Simulation summary

B2NSb [#12] by r2SCAN (remark: doubtful: it includes the strain energy of another functional's geometry) => E_form 0.12 eV atom⁻¹
GeSiW [#8], -4.5% uniaxial strain along [010] by SevenNet-l3i5 (machine-learned potential) => mean atomic volume 14.4 Å³ per atom
KLaO6Ti2 [#123], P4/mmm order with 33% unlike pairs by LDA => a 3.849 Å, cell length c 7.743 Å, ρ 5.353 g/cm^3, mean nearest-neighbor separation 2.072 Å
AlPS2Te2 [C2] by HSE06@PBE => calculated direct gap Eg,dir 1.206 eV
Ce2InO2 [#139] by SCAN (remark: doubtful: it includes the strain energy of another functional's geometry) => E_form -2.66 eV atom⁻¹
Cd2SSe [#156] by Stillinger-Weber (force field) => mean atomic volume 26.2 Å³ per atom
BaO6SrV2 [#123] by PET-OMat-S (machine-learned potential) => elastic tensor component C44 97.59 GPa
bütschliite C2CaK2O6 by vdW-DF-cx => CBM effective mass 1.16 m_e
Hg2Li3O6Sb [#12] by LDA => calculated direct gap Eg,dir 0.973 eV
InKSe2 [#122] by MACE-MPA-0 (machine-learned potential) => E_form -0.90 eV atom⁻¹
PtNiSi2 [Pmc21] by PET-OMAD-S (machine-learned potential) => mean atomic volume 13.3 Å³ per atom
AgSc [#129] by r2SCAN => lowest ω_opt(Γ) (< 0 if imaginary) 104.3 1/cm
GeHf3 [#223] by r2SCAN => νH 0.314, polycrystalline longitudinal sound velocity 3.844 km/s, S-wave velocity of the polycrystalline material 2.002 km/s, elastic Debye temperature θD 246.3 K
MgO2Sn [#99] by r²SCAN+D3(BJ) => calculated energy band gap 1.82 eV
WNbS4 [P-6m2], on the lattice of WReS4 by PBEsol => D(E) averaged from about 0.2 eV below to about 0.2 eV above EF 0.408 states/eV per atom
Te3MoO12 [R-3], +0.5% biaxial strain in the (0001) plane by optB88-vdW => mean atomic volume 13.1 Å³ per atom
In4AlPSb4 [P4mm] by LDA => D(E) averaged from about 0.2 eV below to about 0.2 eV above EF 0.459 states/eV per atom
WNbS2Se2 [P3m1] by GFN1-xTB (tight binding) => lowest ω_opt(Γ) (< 0 if imaginary) 15.46 1/cm
LiInO2 [I41/amd], at 5 GPa by PBEsol => lowest ω_opt(Γ) (< 0 if imaginary) 143.1 1/cm, relative permittivity εr (electronic contribution, averaged over directions) 4.388, isotropically averaged refractive index n(λ → ∞) 2.095, birefringence Δn (ne − no) -0.028
CoLi2MnP2 [#115] by r²SCAN+rVV10 (remark: without LO-TO splitting) => highest Γ-point phonon frequency 433 1/cm
AuCuSn2 [#44] by optB88-vdW => D(E) averaged from about 0.2 eV below to about 0.2 eV above EF 0.346 states/eV per atom
Bi2SSeTe, sheet by PBE => CBM effective mass 0.10 m_e
Se2TaTe2W [#187] by PBE (remark: doubtful: it includes the strain energy of another functional's geometry) => E_form -0.44 eV atom⁻¹
SrLaInO4 [I4mm] by HSE06@PBE => calculated energy band gap 4.52 eV
Bi2Ge2Te5 [#8] by PBE (remark: doubtful: the gap is so narrow that the bands may be inverted) => CBM effective mass 0.18 m_e
silica (SiO2) [#46], +2.25% biaxial strain in the (100) plane by PBE (remark: doubtful) => harmonic mean of the directional hole effective masses 3.548 m_e
Co2AgAu [P-6m2], +1.5% uniaxial strain along [1-100] by PBEsol => ⟨ε⊥⟩ -0.543 %
AgInLi4Si2 [#166], on the lattice of Li4AgInGe2 by PBEsol => mean nearest-neighbor separation 2.670 Å, ⟨dNN⟩ (Si site, 14-fold coordination) 2.906 Å
Fe4In2NbTa [#166], -1.2% biaxial strain in the (0001) plane by revPBE => mean atomic volume 14.5 Å³ per atom
MoReS4 [#187], at 4 GPa by PBE+D3(BJ) => ΔV/V0 -5.830 %
cubic potassium fluorosilicate [#225], +0.8% uniaxial strain along [001] by PBE => lowest ω_opt(Γ) (< 0 if imaginary) 32.01 1/cm, relative permittivity εr (electronic contribution, averaged over directions) 1.853, isotropically averaged refractive index n(λ → ∞) 1.361, birefringence Δn (ne − no) 0.000 [measured: unstrained K2SiF6 (I1_1 type, Fm-3m): refractive index = 1.3391 (at 589 nm)]
SSeZn2 [#8], +5.4% shear strain between [001] and [010] by PET-OMat-S (machine-learned potential) => energy relative to the unstrained structure 5.558 meV atom⁻¹, σ_shear 1.506 GPa